Computed values

Formula, Symmetry, Case, Method, Remark, Result
LiMgTiF6, #149, -, HSE06 hybrid DFT, with a line 68% as strong at 408 cm⁻¹, wavenumber of the most intense Raman band calculated with HSE06 541 1/cm
C5H8ON2F4, #15, (021) surface, r2SCAN+rVV10, -, surface formation energy 0.16 J/m2
La3CoO, #62, -, r2SCAN meta-GGA, -, density 7.09 g/cc; energy of cohesion 5.10 eV atom⁻¹; density of states at the Fermi level 0.494 per eV per atom
MgBeSb4, F222, -, r2SCAN+rVV10, -, computed bandgap 0.09 eV
W3Te2S4, #42, -, r2SCAN+rVV10, -, density 8.21 g/cc; decomposition energy ΔEd (compound minus competing phases) 27 meV atom⁻¹; energy of cohesion 5.34 eV atom⁻¹
TiSnO3, #79, -, r2SCAN meta-GGA, -, atomic volume 14.6 Å³ per atom
MgBe2Ta6O11, P-3m1, -, r2SCAN meta-GGA, -, computed bandgap 0.62 eV
W5Mo, Cmmm, -, r2SCAN+rVV10, -, enthalpy of formation 0.01 eV atom⁻¹
cubic gadolinium pyrogermanate, -, "temperature: 300, mass of: Gd, mass: 45.0", "Boltzmann equation in r2SCAN, with Gd's mass set to 45", without scattering by spins, "average lattice thermal conductivity at room temperature (BTE, r2SCAN) with the atomic mass of one element changed 7.63 W m-1 K-1; largest eigenvalue of κ_lat (r2SCAN, phonon BTE, T = 300 K, one element's mass altered) 7.63 W m-1 K-1; lowest directional κL at room temperature (r2SCAN, phonon BTE, mass of one element altered) 7.63 W m-1 K-1; ratio of maximum to minimum directional lattice thermal conductivity at room temperature from the Boltzmann transport equation with r2SCAN and an altered atomic mass for one element 1.00; isotopically pure average lattice thermal conductivity at room temperature (r2SCAN, BTE, one element's mass changed) 7.68 W m-1 K-1; r2SCAN phonon thermal conductivity in the a direction at room temperature from Boltzmann transport theory with one element's mass artificially altered 7.63 W m-1 K-1"
ZrNb2C3, C2/m, -, r2SCAN meta-GGA, -, rigidity modulus 204 GPa; Young modulus 494 GPa
Zr2CuGa3, #8, -, r2SCAN meta-GGA, -, "line resistivity at 8 nm linewidth and 300 K (square cross-section, r2SCAN with any spin-orbit coupling correction) 50.9 micro-ohm cm; electron Drude lifetime τD at room temperature from r2SCAN, with spin–orbit correction if any 14.7 fs; phonon-limited resistivity at 77 K from the Ziman formula (r2SCAN, including any spin-orbit correction) 4.79 micro-ohm cm; plasma frequency (r2SCAN, with any SOC correction) 3.30 eV; (1/ρ)(dρ/dT) of the phonon-limited resistivity at room temperature in r2SCAN with any SOC correction 0.361 % per K; electrical resistivity anisotropy ratio (max/min) 2.22"
Mg2CdB2, #166, -, r2SCAN+rVV10, -, density 4.34 g/cc; decomposition energy ΔEd (compound minus competing phases) 28 meV atom⁻¹; energy of cohesion 3.64 eV atom⁻¹; density of states at the Fermi level 0.22 per eV per atom
Hg2SbI, #122, -, r2SCAN+rVV10, -, atomic volume 37.9 Å³ per atom
CaMg2P2, #164, -, r2SCAN meta-GGA, -, rigidity modulus 46 GPa; Young modulus 110 GPa
CsDyCdTe3, Cmcm, -, r2SCAN+rVV10, -, rigidity modulus 15 GPa; Young modulus 36 GPa
PtAs2, Pa-3, "temperature: 600, bands: hse06, doping: 21", "Boltzmann transport with scattering in proportion to the density of states (r2SCAN's bands fitted to HSE06's, with spin-orbit coupling)", -, "S (n-type, 10²¹ cm⁻³, 600 K, 1/τ ∝ DOS) 26 μV/K; thermoelectric power for 10²¹ holes/cm³ at 600 K assuming a relaxation time inversely proportional to the density of states 20 μV/K"
dicalcium manganate (Ca2MnO4), #139, -, "a learned potential, harmonic, on a structure that the potential relaxed and DFT didn't", -, "lowest Γ-point optical phonon frequency from a machine-learned potential (negative if imaginary) 164 1/cm; MLIP highest zone-center phonon frequency without the non-analytical correction 626 1/cm; minimum phonon frequency over cell-doubling q-points with a machine-learned interatomic potential (negative values denote imaginary frequencies) -145 1/cm; largest imaginary phonon frequency from a machine-learning potential (given as negative, 0 if none) -145 1/cm; MLIP maximum phonon frequency 895 1/cm"
half-Heusler TaPtGa, -, -, r2SCAN meta-GGA, -, enthalpy of formation -0.69 eV atom⁻¹
Cu21OTe16, Pm, -, r2SCAN meta-GGA, -, rigidity modulus 20 GPa; Young modulus 52 GPa
K4ZnSeS2, #2, (001) surface, r2SCAN meta-GGA, -, surface formation energy 0.22 J/m2
Ge31Si, #156, -, HSE06 hybrid DFT, -, computed bandgap 0.71 eV
tantalum triselenide (TaSe3), #11, "wavelength: 633, thickness: 10", r2SCAN meta-GGA, -, minimum ħω_p over polarizations 0.47 eV; median-to-maximum ratio of the plasma frequencies along the three principal axes 0.42; reflectivity at 633 nm 40 %; localized surface plasmon resonance quality factor −ε1/ε2 at 633 nm 0.00; L* colour parameter 70; a* -1
HgTiSe2, #164, -, r2SCAN+rVV10, -, density 6.92 g/cc; decomposition energy ΔEd (compound minus competing phases) 40 meV atom⁻¹; energy of cohesion 3.70 eV atom⁻¹; density of states at the Fermi level 0.26 per eV per atom
Bi2O2ICl, P4/nmm, -, r2SCAN+rVV10, -, atomic volume 21.5 Å³ per atom